Simulation summary

We ran rev-vdW-DF2//r²SCAN+rVV10 on the reaction GeH4(g) → GeH3* + H* (dissociative adsorption) at the two atoms of one dimer (bare Si and bare Si) on bare Si(001)-2×1 in a supercell containing four dimers (cell cross-section 1.18 nm² parallel to the surface) (remark: not checked against measurements) and found that its adsorption energy before reaction (negative if bound) is -0.43 eV and its product energy referenced to the separated reactants is -2.14 eV.
When the reaction N-H* + CoCp2 → N-Co(C5H5)* + CpH (first ligand exchange) on β-Si3N4(0001) with 6.0 NH2 and 6.0 NH per nm² (1.50 nm² cell) is calculated with RPBE//r²SCAN+rVV10 (remark: not checked against measurements), the adsorption energy before reaction (negative if bound) is 0.30 eV and the E(adsorbed products) − E(separated reactants), before desorption is 2.53 eV.
When the reaction Mg(C5H5)2(g) + H* → MgC5H5* + C5H6(g) (exchange with a surface group; the molecule's C atom bonds to the surface group's H atom, and the rest of the molecule stays on the surface) at a surface Ga atom on hydrogen-terminated GaN(0001) surface (H coverage of 3/4 monolayer, surface supercell of 1.05 nm²) is calculated with RPBE//r²SCAN+rVV10 (remark: not checked against measurements; other bonds change too), the adsorption energy before reaction (negative if bound) is 0.44 eV, the net reaction energy including product desorption, from separated reactants to separated products is 1.62 eV, the E(adsorbed products) − E(separated reactants), before desorption is 1.57 eV and the desorption energy of the gaseous product is 0.06 eV.
When the etch step (*O)SiF3 + HCl(g) → *OH + SiClF3(g) (HCl breaking the last Si-O back bond; once the site has reacted with 2 HF) on hydroxylated low-cristobalite SiO₂(101) with 4.9 non-geminal silanols per nm² (simulation cell with a 1.63 nm² cross-section parallel to the surface) is calculated with ωB97M-V//r²SCAN+rVV10 (remark: not checked against measurements), the adsorption energy before reaction (negative if bound) is -0.43 eV, the reaction energy ΔE = E(separated products) − E(separated reactants) is 0.51 eV, the energy of reaction at the most favorable site found, from isolated reactants to desorbed products is 0.42 eV, the energy of the adsorbed products relative to the separated reactants, before desorption is 0.15 eV and the product desorption energy is 0.35 eV.
When the ligand transfer F* + Hacac → acac* + HF, which hands acac to a top Zr atom (originally bonded to 6 F) on β-ZrF4(100) (1.54 nm² cell) is calculated with ωB97M-V//r²SCAN+rVV10 (remark: not checked against measurements), the adsorption energy before reaction (negative if bound) is -1.98 eV, the reaction energy ΔE = E(separated products) − E(separated reactants) is -1.09 eV, the energy of the adsorbed products relative to the separated reactants, before desorption is -1.56 eV, the product desorption energy is 0.47 eV and the reaction energy from the separated reactants to the separated products, in the surface's lowest form found is -1.19 eV.
We ran rev-vdW-DF2//r²SCAN+rVV10 on the reaction O-H* + SiH3(NiPr2) → O-SiH3* + HNiPr2 (first ligand exchange) on hydroxylated α-Al₂O₃(0001) surface (15.3 bridging OH nm⁻²) (cell cross-section 1.37 nm² parallel to the surface) (remark: not checked against measurements) and found that its adsorption energy before reaction (negative if bound) is -0.57 eV, its net reaction energy including product desorption, from separated reactants to separated products is -0.57 eV, its energy of reaction from isolated reactants to isolated products, at the best site identified is -0.79 eV, its E(adsorbed products) − E(separated reactants), before desorption is -1.06 eV and its desorption energy of the gaseous product is 0.49 eV.
When the reaction PH3(g) → PH2* + H* (dissociative adsorption) at the two atoms of one dimer (bare Si and bare Si) on clean Si(001)-2×1, with one C atom in the nearest like top site that isn't bonded to the site (2.36 nm² cell) is calculated with r²SCAN+rVV10 (remark: not checked against measurements), the adsorption energy before reaction (negative if bound) is -1.27 eV and the product energy referenced to the separated reactants is -2.41 eV.
We ran r²SCAN+rVV10 on the reaction SiH3CH3(g) → SiH2CH3* + H* (dissociative adsorption; SiH2CH3 goes to the Sb atom and H to the Si atom) at the two atoms of one dimer (bare Si and bare Sb) on clean (001) surface of silicon with 2×1 periodicity (cell cross-section 2.36 nm² parallel to the surface) (remark: not checked against measurements) and found that its adsorption energy before reaction (negative if bound) is -0.42 eV and its product energy referenced to the separated reactants is -0.90 eV.
We ran RPBE//r²SCAN+rVV10 on the etch step (*Si)Ge(OH)3 + H2O(g) → *SiH + Ge(OH)4(g) (H2O breaking the last Ge-Si back bond; once the site has reacted with 2 H2O) on hydrogen-passivated Si₀.₅Ge₀.₅(100)-2×1 surface with a single H bonded to every dimer atom (at the germanium atom originally bound to oxygen at 1.78, 1.79 and 1.80 Å and to silicon at 2.39 Å, with the 2.39 Å bond being cleaved, 1.22 nm² slab model) (remark: not checked against measurements; one random arrangement of the alloy) and found that its reactant adsorption energy (negative if bound) is -0.16 eV.
When the ligand transfer F* + AlCl(CH3)2 → CH3* + AlFCl(CH3), which hands CH3 to a top Al atom (originally bonded to 6 F) on six-coordinate site of α-AlF₃(01-12) (simulation cell with a 1.92 nm² cross-section parallel to the surface) is calculated with rev-vdW-DF2//r²SCAN+rVV10 (remark: not checked against measurements), the adsorption energy before reaction (negative if bound) is -1.92 eV, the reaction energy ΔE = E(separated products) − E(separated reactants) is 0.08 eV, the energy of the adsorbed products relative to the separated reactants, before desorption is -2.38 eV and the product desorption energy is 2.46 eV.
We ran rev-vdW-DF2//r²SCAN+rVV10 on the reaction SiH3(g) + Cl* → SiH3Cl(g) (abstraction by a radical) at a surface Ge atom on Cl-terminated Ge(111) (cell cross-section 1.25 nm² parallel to the surface) (remark: not checked against measurements) and found that its adsorption energy before reaction (negative if bound) is -0.15 eV and its net reaction energy including product desorption, from separated reactants to separated products is -1.13 eV.
We ran HSE06-D3(BJ)//r²SCAN+rVV10 on the reaction O-H* + Hf(NEtMe)4 → O-Hf(NEtMe)3* + HNEtMe (first ligand exchange) on hydroxylated monoclinic HfO₂(-111) surface with terminal and bridging OH densities of 2.3 and 2.3 nm⁻², respectively (cell cross-section 1.31 nm² parallel to the surface) (remark: not checked against measurements) and found that its adsorption energy before reaction (negative if bound) is -2.75 eV, its net reaction energy including product desorption, from separated reactants to separated products is -3.47 eV, its energy of reaction from isolated reactants to isolated products, at the best site identified is -3.53 eV and its E(adsorbed products) − E(separated reactants), before desorption is -3.35 eV.